formula & case & method & remark & gas-phase electronic energy term in the Gibbs free energy barrier ΔG‡ at 25 °C [kJ/mol] & implicit solvation term in ΔG‡ (25 °C) [kJ/mol] & vibrational zero-point term in the activation Gibbs energy at T = 25 °C [kJ/mol] & thermal enthalpy contribution to the Gibbs free energy of activation at 25 °C [kJ/mol] & entropic contribution (−TΔS‡) to the Gibbs free energy of activation at 25 °C [kJ/mol] \\
\hline
the aqueous cleavage of the Si-O bond of Si(OH)2F-OSi(OH)3 (a cluster model of SiO2) by F⁻ with NH4⁺ & 3 further explicit waters, etchant at 1 mol/L, its parts already together, associative path & ωB97M-V/SMD//B3LYP-D4 & this method missed its lab check & 52.4 & 15.9 & -8.2 & -1.2 & 0.5 \\
H$_3$O⁺-assisted cleavage of the Zr–N bond in Zr(OH)$_3$-NH$_2$ (a model cluster for the oxidized zirconium nitride surface) by HF in water & 3 further explicit waters, etchant at 1 mol/L, its parts already together, a path on which the metal first binds the new group & ωB97M-V/SMD//B3LYP-D4 & this method missed its lab check; the metal has fewer neighbors than in many solids, so may react far more easily than its film; the metal may hold too few waters; ωB97M-V's barriers on metals are below measured ones & 33.8 & -10.7 & 10.6 & -5.5 & 15.0 \\